Computed values

sX-LDA gives monoclinic RbCuCl3 in C2/c a computed gap between filled and empty levels of 4.267 eV and a largest spin moment on one atom of 0.778 μB.
DFT-r2SCAN gives a neutral H interstitial in Ba5Mg4In4 in P-1 (26-atom cell) a density of states within about 0.4 eV of the Fermi level of 0.733 states/eV per atom.